DFT results

Within rVV10, S substituting for Te (3-fold site) in rhombohedral Bi2Te3 (R-3m) (1 in 21) is found to have a substitution energy of -0.22 eV.

V_Co× in CoCu₄Zr (F4̄3m) (24-atom cell, from the pure elements) was studied in SevenNet-0 (machine-learned potential), where its formation energy equals 0.85 eV.

A (001)-oriented surface of GeO₄Ti (P2₁/c) (7.4 Å film) was studied in PBEsol, where its electron affinity equals 4.81 eV.

The (110) surface of Y4Au3Zn (P4/mmm) (7.5 Å film) was studied in r2SCAN+SOC (remark: doubtful), where its density of states within about 0.2 eV of the Fermi level equals 0.791 states/eV per atom.

As₂La₃S (P3̄m1) was studied in PBEsol, where its bulk modulus equals 77 GPa.

Within r²SCAN, Hf_V× in CoHf₂V₃ (R3̄m) (24-atom cell, from the pure elements) is found to have a formation energy of 0.92 eV.

Cl₂I₂MoO (P1) was studied in r2SCAN+rVV10, where its volume equals 26.7 Å³/atom.

Within DD-r2SCANH, Al₃As₇Ga₄ (P1) is found to have a calculated widest gap near the Fermi level of 2.205 eV and a calculated gap between filled and empty levels of 2.205 eV.

A (100)-oriented surface of PtRhScSn (I4̄m2) (4.2 Å film) was studied in PBEsol, where its work function equals 3.67 eV.

Within PBEsol, As_Se in Ga₂SeTe₂ (Cc) (1 in 6) is found to have a substitution energy of 1.47 eV.

Within r²SCAN, a (010)-oriented surface of O₇Ti₂V₂ (P1̄) (5.0 Å film) is found to have an ionization energy of 5.00 eV.

Within vdW-DF, Ba_Cs in Br₂Cl₄Cs₂V (I4/mmm) (1 in 8) (remark: doubtful: it includes the strain energy of another functional's geometry) is found to have a substitution energy of -2.81 eV.

Within PBEsol, a (100)-oriented surface of PtRuTa₂ (I4/mmm) (6.1 Å film) is found to have a density of states within about 0.2 eV of the Fermi level of 1.055 states/eV per atom.

Within PBEsol, Oᵢ× in B₂Fe₂Hf (I4/mmm) (40-atom cell, from the pure elements) (remark: doubtful: two programs disagree under PBEsol) is found to have a formation energy of 0.72 eV.

AuLa₂Sb₄ (P4̄m2) was studied in HSE06, where its density of states within about 0.4 eV of the Fermi level equals 0.331 states/eV per atom.

CoIrMnPb (Imm2) was studied in r²SCAN, where its net magnetic moment equals 1.32 μB/atom.